Crystal; Space group; Functional; Volume [Å³ per atom]
Ce2(CN2)N2; P-3m1; DFT (r2SCAN); 15.1